Calculations on In2AlGaS4 (Cm, monoclinic) (under biaxial strain of -0.5% in the (010) plane) with DD-r²SCANH yield a calculated bandgap of 1.7 eV.
With DFT-LDA, we obtain for CsPH2 (Imm2) a calculated bandgap of 1.7 eV.